Simulation summary

Compound & Symmetry & Theory & Remark & Result & expt. \\
\hline
orthorhombic SbOF & Pnma & HSE06 & - & theoretical energy gap 4.70 eV & - \\
cubic ScMg$_2$ & Fd$\bar{3}$m & r2SCAN & the magnetic order is undecided & maximum local moment m$_{max}$ 0.32 μ_B; saturation magnetization 0.08 T; absolute DOS spin polarization at E$_F$ 39 %; energy by which FM order is favored over the best competing order 2.3 meV per magnetic atom & - \\
MgAg & I41/amd & r2SCAN & - & magnetic moment 0.00 μB per atom & - \\
tetragonal Bi$_2$OS$_2$ & P4/nmm & r2SCAN+D4 & - & lowest zone-centre optical mode frequency 24 cm⁻¹; highest optical phonon frequency for q → 0 including the nonanalytic term 513 cm⁻¹ & - \\
rhombohedral Li$_2$AgFeF$_6$ & R3 & r2SCAN+U & - & maximum local moment m$_{max}$ 4.07 μ_B; saturation magnetization 0.00 T; energy by which FM order is favored over the best competing order -1 meV per magnetic atom & - \\
rhombohedral RbAgNb$_2$O$_6$ & R3m & r2SCAN & - & magnetic moment 0.00 μB per atom & - \\
RaAu & Pm-3m & r2SCAN, from the optical spectrum & - & ω$_p$,intra 5.41 eV & - \\
KNaBi2 & P4/mmm & r2SCAN+rVV10 & - & mass per unit volume 6.58 g/cm^3; energy relative to competing phases 27 meV/atom; crystal binding energy relative to isolated atoms 2.19 eV/atom; DOS at the Fermi level 0.34 per eV per atom & - \\
rhombohedral PbZrO$_3$ & R3c & r2SCAN & - & ε(0) 59.0 & PbZrO3 (Pbam): static permittivity 200 (ceramic, at 1 MHz) \\
trigonal Zr$_2$NH$_2$ & P$\bar{3}$m1 & r2SCAN & - & ρ$_{el}$-ph (T = 300 K, lowest-resistivity direction) 14.29 μΩ cm; resistivity anisotropy ρ$_{max}$/ρ$_{min}$ 1.41; phonon contribution to the resistivity at 77 K (Ziman formula, r2SCAN meta-GGA) 1.71 μΩ cm; r2SCAN relative temperature coefficient of the electron-phonon resistivity, d(ln ρ)/dT, at 300 K 0.43 % per K; r2SCAN Drude scattering time τ at 300 K 6.9 fs; r2SCAN plasma frequency 6.33 eV & - \\
cubic Cs$_2$AuScI$_6$ & Fm$\bar{3}$m & r2SCAN+rVV10 & - & E$_{form}$ -1.24 eV/atom & - \\
lithium bromosodalite (Li$_4$Al$_3$Si$_3$O$_{12}$Br) & - & r2SCAN+rVV10 & - & average volume per atom 13.1 Å³/atom & - \\
orthorhombic Cr$_4$AlB$_4$ & Immm & r2SCAN & - & average volume per atom 8.8 Å³/atom & - \\
cubic LiSrAlH$_6$ & F$\bar{4}$3m & r2SCAN & - & electronic contribution to the dielectric constant 3.59; lowest zone-centre optical mode frequency 209 cm⁻¹; highest optical phonon frequency for q → 0 including the nonanalytic term 1667 cm⁻¹; mean infrared-active phonon frequency 359 cm⁻¹ & - \\
trigonal CaMn$_5$As$_4$ & P$\bar{3}$m1 & r2SCAN & - & E$_{form}$ -0.66 eV/atom & - \\
trigonal ZrICl & P3m1 & r2SCAN+rVV10 & - & magnetic moment 0.00 μB per atom & - \\
tetragonal AgInGeSe$_4$ & I$\bar{4}$ & r2SCAN & - & E$_{form}$ -0.44 eV/atom & - \\
monoclinic CaCr$_2$Se$_4$ & P2/m & HSE06 & - & theoretical energy gap 1.01 eV & - \\
tetragonal AgHoTe$_2$ & P$\bar{4}$2$_1$m & r2SCAN & - & valence-band deformation potential 1.8 eV; AMSET hole mobility along the second-best axis at 300 K 85 cm2/V·s & - \\
tetragonal Zr$_3$SnO$_8$ & I$\bar{4}$2m & r2SCAN & - & magnetic moment 0.00 μB per atom & - \\
rhombohedral SrThN$_2$ & R$\bar{3}$m & r2SCAN+rVV10 & - & average electron effective mass 0.45 mₑ & - \\
CrB-type HfAl & - & PBEsol, from the Fermi surface & - & average plasma frequency ω$_p$ 4.59 eV & - \\
thiospinel CuIr2S4 & Fd-3m & phonons alone in r2SCAN, at 300 K & - & electron mean free path λ at 300 K (r2SCAN) 1.8 nm & - \\
orthorhombic Cu$_3$Te$_2$Se & Cmcm & r2SCAN+rVV10 & - & E$_{form}$ -0.07 eV/atom & - \\